Q: What does HSE06 give for Cs3 Pa1 Pb2 S6 (space group C2/m, No. 12)?
A: The theoretical Eg (direct) is 2.78 eV, the theoretical electronic band gap Eg with SOC included is 2.54 eV and the theoretical minimum direct band gap with spin-orbit coupling is 2.64 eV.

Q: What does HSE06 give for Li2MgRh2O6 (space group C2/m)?
A: The theoretical Eg (direct) is 0.86 eV.

Q: What does HSE06 give for C30H38O6 (space group P-1)?
A: The theoretical Eg (direct) is 2.82 eV and the theoretical electronic band gap Eg with SOC included is 2.65 eV.

Q: What does r2SCAN+U give for C1 Cu1 O5 Sr2 (space group I4/m, No. 87)?
A: The theoretical Eg (direct) is 1.74 eV.

Q: What does GW (G0W0 from r2SCAN) give for ilmenite-type ZnSiO3?
A: The theoretical Eg (direct) is 7.11 eV, the quasiparticle weight at the valence band maximum is 0.81, the Z factor at the conduction band edge is 0.85, the theoretical electronic band gap Eg with SOC included is 6.90 eV and the theoretical minimum direct band gap with spin-orbit coupling is 7.11 eV.

Q: What does HSE06 give for SrCa(SO4)2 (space group P-3m1)?
A: The theoretical Eg (direct) is 7.15 eV and the theoretical electronic band gap Eg with SOC included is 7.15 eV.

Q: What does r2SCAN+rVV10 give for C12H8N4O9 (space group P-1, No. 2)?
A: The theoretical Eg (direct) is 2.46 eV.

Q: What does r2SCAN+rVV10 give for Cs3AlAs2 (space group P21/c)?
A: The theoretical Eg (direct) is 1.21 eV.